{"compound": "vacancy of Cl in free-standing monolayer ZrNCl (β)", "method": "r²SCAN+rVV10", "remark": "depends on the cell's size; not checked against measurements", "formation energy when neutral (from Cl2 gas) [eV]": 3.90}
{"compound": "Ni-for-Mo substitution in a freestanding 2H-phase MoTe2 monolayer", "method": "r²SCAN+rVV10", "remark": "not checked against measurements", "formation energy when neutral (from fcc Ni and bcc Mo) [eV]": 2.27}
{"compound": "Zr-for-W substitution in a freestanding 2H-phase WS2 monolayer", "method": "r²SCAN+rVV10", "remark": "not checked against measurements", "formation energy when neutral (from hcp Zr and bcc W) [eV]": -0.64}
{"compound": "vanadium on Mo's site in free-standing monolayer MoS2 (2H) under 2% biaxial tension", "method": "r²SCAN+rVV10", "remark": "a lower bound, as the guest's own compounds aren't counted; not checked against measurements", "formation energy when neutral (Mo-rich, with V from bcc V) [eV]": 0.09, "formation energy when neutral (S-rich, with V from bcc V) [eV]": -2.64}
{"compound": "Al substituting for In in free-standing monolayer InSe", "method": "rev-vdW-DF2", "remark": "not checked against measurements", "formation energy when neutral (from fcc Al and solid In) [eV]": -0.56}
{"compound": "Zn-for-Mo substitution in a freestanding 2H-phase MoSe2 monolayer", "method": "r²SCAN+rVV10", "remark": "not checked against measurements", "formation energy when neutral (from hcp Zn and bcc Mo) [eV]": 4.50}
{"compound": "one Mo adatom on the Se-terminated face of free-standing Janus MoSSe monolayer (2H phase)", "method": "rev-vdW-DF2", "remark": "the same atoms are lower as another defect; not checked against measurements", "formation energy when neutral (from bcc Mo) [eV]": 5.72}
{"compound": "substitutional C on the S site in a freestanding pentagonal PdS2 monolayer", "method": "r²SCAN+rVV10", "remark": "not checked against measurements", "formation energy when neutral (from graphite and α-S) [eV]": 2.60}
{"compound": "C on B's site beside P on N's site in free-standing monolayer h-BN", "method": "rev-vdW-DF2", "remark": "depends on the cell's size; a lower bound, as the guest's own compounds aren't counted; not checked against measurements", "formation energy when neutral (B-rich, with C from graphite and P from black P) [eV]": 4.78, "formation energy when neutral (N-rich, with C from graphite and P from black P) [eV]": 4.78}
{"compound": "Br substituting for Se in free-standing monolayer GaSe", "method": "HSE06 hybrid DFT", "remark": "not checked against measurements", "formation energy when neutral (from solid Br and solid Se) [eV]": 1.47}
{"compound": "CO on P's site in free-standing monolayer phosphorene", "method": "HSE06 hybrid DFT", "remark": "not checked against measurements", "formation energy when neutral (from graphite, O2 gas and black P) [eV]": -0.19, "formation energy when neutral (with P from the monolayer itself and the rest from the elements) [eV]": -0.18}
{"compound": "Ga_Ge in free-standing puckered monolayer GeSe", "method": "HSE06 hybrid DFT", "remark": "a lower bound, as the guest's own compounds aren't counted; not checked against measurements", "formation energy when neutral (Ge-rich, with Ga from solid Ga) [eV]": 0.04, "formation energy when neutral (Se-rich, with Ga from solid Ga) [eV]": -0.32}
{"compound": "S-substitutional H in freestanding ML 1T-SnS2", "method": "HSE06 hybrid DFT", "remark": "not checked against measurements", "formation energy when neutral (from H2 gas and α-S) [eV]": 2.17}
{"compound": "N_Se defect in freestanding single-layer 2H-WSe2 at +2% biaxial strain", "method": "rev-vdW-DF2", "remark": "a lower bound, as the guest's own compounds aren't counted; not checked against measurements", "formation energy when neutral (W-rich, with N from N2 gas) [eV]": 0.48, "formation energy when neutral (Se-rich, with N from N2 gas) [eV]": 1.21}
{"compound": "Zr-substitutional Re in freestanding ML 1T-ZrSe2", "method": "rev-vdW-DF2", "remark": "not checked against measurements", "formation energy when neutral (from hcp Re and hcp Zr) [eV]": 4.62}
{"compound": "Se vacancy in freestanding monolayer 1T-PtSe2", "method": "r²SCAN+rVV10", "remark": "depends on the cell's size; not checked against measurements", "formation energy when neutral (from solid Se) [eV]": 2.07, "formation energy when neutral (Pt-rich) [eV]": 1.53, "formation energy when neutral (Se-rich) [eV]": 2.07}